Calculated properties

cesium hexafluoroiodate(V) in R-3, No. 148, Cl_{F} center, sublattice concentration 1/18 | GGA-PBEsol | ΔE_sub: 1.70 eV
chalcopyrite ZnSiSb2, P_{Sb} center, sublattice concentration 1/32 | r2SCAN+SOC (remark: doubtful: it includes the strain energy of another functional's geometry) | ΔE_sub: -0.35 eV
Ba3SrPt in R-3m, No. 166, Eu_{Sr} center, sublattice concentration 1/7 | SevenNet-l3i5 (machine-learned potential) | ΔE_sub: -0.01 eV
skutterudite iridium triphosphide, As_{P} center, sublattice concentration 1/24 | r²SCAN | ΔE_sub: 0.50 eV
SrNi2Ga9 in P6/mmm, No. 191, Cd_{Ga} center (2-fold site), sublattice concentration 1/18 | r2SCAN+SOC (remark: doubtful: it includes the strain energy of another functional's geometry) | ΔE_sub: 0.55 eV
Ca5Ge3O11 in P-1, Sn substituting for Ge (site 2 of 3), 1 in 6 | r²SCAN | ΔE_sub: 1.48 eV
Sr2MgPd4Si3 in P-4m2, No. 115, Ge_{Si} center (4-fold site), sublattice concentration 1/12 | GGA-PBEsol | ΔE_sub: -0.09 eV
TiNb3 in Fm-3m, No. 225, Sc_{Ti} center, sublattice concentration 1/8 | r²SCAN | ΔE_sub: 0.55 eV
cinnabar-type mercuric selenide, Sn_{Hg} center, sublattice concentration 1/12 | optB88-vdW (remark: doubtful: it includes the strain energy of another functional's geometry) | ΔE_sub: -0.32 eV
In5Ga2P5As2 in Cm, No. 8, Zn_{Ga} center (next to 4 P), sublattice concentration 1/6 | HSE (remark: doubtful: it includes the strain energy of another functional's geometry) | ΔE_sub: 1.09 eV
Mg2NiO4 in Imma, Pd substituting for Ni, 1 in 8 | r²SCAN | ΔE_sub: 0.90 eV
Sb4Te3 in C2/m, Pb substituting for Sb (site 4 of 4), 1 in 24 | rev-vdW-DF2 (remark: doubtful: it includes the strain energy of another functional's geometry) | ΔE_sub: -0.40 eV